Computed values

Compound	Symmetry	Case	Functional	Remark	VBM depth below vacuum [eV]
Sb2As2P3I3	-	sheet	PBEsol	doubtful	5.31
rhombohedral InAlO3	R3c	(11-20) slab, 10.3 Å thin film	LDA	-	6.97
hexagonal lanthanum(III) oxide	-	(0001) slab, 6.2 Å thin film	PBE+D3	-	5.67
MoSeTe	R3m	sheet, 3 layers	MS2	doubtful	5.63
monoclinic Ge4Si	C2/m	(100) slab, hydrogen-terminated film, 11.4 Å thick	HSE06@PBE	-	4.90
AuYS2	P3m1	(11-20) surface, 11.0 Å film	PBE	-	4.06
orthorhombic Al3P2As	Imm2	(100) slab, 5.8 Å thin film	revPBE+D3(BJ)	-	5.22
rhombohedral Bi2Se3	R-3m	sheet, 2 layers	PBEsol+D3(BJ)	-	5.61